Simulation summary

r2SCAN+U gives InCrTeO6 [P-31c] a magnitude of the Cr quadrupole coupling constant of 2.81 MHz, a highest zero-field quadrupole resonance frequency of the Cr nuclei of 1.41 MHz, a principal component of the electric field gradient at the tellurium site of 3.48 ×10²¹ V/m², a ηQ(Te) of 0.03, a principal component of the electric field gradient at the oxygen site of -10.7 ×10²¹ V/m² and a ηQ(O) of 0.94.